- FeSi<sub>2</sub> (P4/mmm), point defect B<sub>i</sub> (q = 0), 24-atom supercell: PBE (remark: doubtful) total magnetization of the cell 0.865 μB
- Li<sub>4</sub>GeO<sub>4</sub> (Cmcm), point defect V<sub>Ge</sub> (q = 0), 36-atom supercell: PBEsol total magnetization of the cell 4 μB, maximum site-projected spin moment 0.748 μB
- β-SiC, point defect Al<sub>Si</sub>, 1 out of 16: PBE (remark: doubtful) total magnetization of the cell 0.264 μB, maximum site-projected spin moment 0.015 μB
- HgZnSeSO<sub>8</sub> (Pm), point defect F<sub>O</sub> (site 2 of 6), 1 out of 16: revPBE total magnetization of the cell 0.926 μB, maximum site-projected spin moment 0.137 μB
- willemite-II Si<sub>3</sub>N<sub>4</sub>, point defect Se<sub>N</sub>, 1 out of 16: PBE (remark: doubtful) total magnetization of the cell 0.000 μB, maximum site-projected spin moment 0.000 μB
- CuCrSnS4 (Imma), Ga substituting for Sn, 1 in 4: PBEsol+U (remark: doubtful) total magnetization of the cell 0.001 μB, maximum site-projected spin moment 3.098 μB
- cubic BaF2 (Fm-3m), neutral Ba vacancy, 24-atom cell: PBEsol+D3 (remark: doubtful) total magnetization of the cell 2 μB
- Ge<sub>3</sub>Si<sub>3</sub>N<sub>8</sub> (Pm), point defect V<sub>Si</sub> (q = 0) (site 3 of 3), 28-atom supercell: r²SCAN total magnetization of the cell 4 μB
- α-NaAlO<sub>2</sub> (R-3m), point defect Na<sub>Al</sub> (q = 0), +1.2% biaxial strain in the (0001) plane of the ordered structure, 28-atom supercell: r2SCAN+rVV10 total magnetization of the cell 2 μB, maximum site-projected spin moment 0.215 μB
- Sc2O2S (P63/mmc), neutral Sc vacancy, 30-atom cell: r²SCAN (remark: doubtful) total magnetization of the cell 0.941 μB
- BiSbTe3, neutral Te-on-Sb antisite in a sheet, 20-atom cell: PBE (remark: doubtful) total magnetization of the cell 0.333 μB, maximum site-projected spin moment 0.068 μB
- scheelite-type PbMoO<sub>4</sub>, point defect V<sub>O</sub> (q = 0), 24-atom supercell: PBEsol total magnetization of the cell 2 μB, maximum site-projected spin moment 0.620 μB
- La<sub>2</sub>CaSnO<sub>6</sub> (R-3), point defect Sb<sub>Sn</sub>, 1 out of 4: PBE (remark: doubtful: the moment doesn't fit the electron count, so bands are partly filled on this k-mesh) total magnetization of the cell 0.864 μB, maximum site-projected spin moment 0.211 μB
- LaYO<sub>3</sub> (P3m1), point defect Li<sub>i</sub> (q = 0), 30-atom supercell: PBEsol (remark: doubtful) total magnetization of the cell 0.998 μB
- HfSiO<sub>4</sub> (Cmmm), point defect Sb<sub>Si</sub>, 1 out of 4: mBJ (remark: doubtful) total magnetization of the cell 0.251 μB, maximum site-projected spin moment 0.079 μB
- InGa<sub>3</sub>S<sub>4</sub> (P3m1), point defect Zn<sub>Ga</sub> (site 2 of 3), 1 out of 12: LDA (remark: doubtful: a missing or small moment may come from starting with too little spin, or none) total magnetization of the cell 0.000 μB, maximum site-projected spin moment 0.000 μB